Calculated properties

cubic AuRb (Pm-3m)
functional: HSE
theoretical electronic band gap: 0.16 eV

orthorhombic IrSbSe (Pmn2_1)
functional: r2SCAN+rVV10
theoretical electronic band gap: 0.41 eV

Al2GeI2 (I-4m2)
functional: r2SCAN+rVV10
theoretical electronic band gap: 1.75 eV

trigonal Si3AsP2Cl3 (P31m)
functional: HSE
theoretical electronic band gap: 2.98 eV

orthorhombic InKF4 (Cmc2_1)
functional: r²SCAN
theoretical electronic band gap: 5.14 eV

rhombohedral BaI2 (R3m)
functional: an optimally tuned hybrid with spin-orbit coupling
theoretical electronic band gap: 5.15 eV

tetragonal PdBa2H4 (I4/mmm)
functional: r²SCAN
theoretical electronic band gap: 1.76 eV

tetragonal Bi4Te2O9Br2 (P4mm)
functional: HSE
theoretical electronic band gap: 3.02 eV